Compound, Symmetry, Method, Remark, Magnetic moment per atom [μB per atom]
Mg3NTe2, "P4/nmm, no. 129", r²SCAN+rVV10, -, 0.00
GaGeTe, R-3m, vdW-DF3-opt2, -, 0.00
Cu5Si2S, I4/mmm, r²SCAN, -, 0.00
FePdF4, "P-3, no. 147", r²SCAN+U, the magnetic order is undecided, 0.27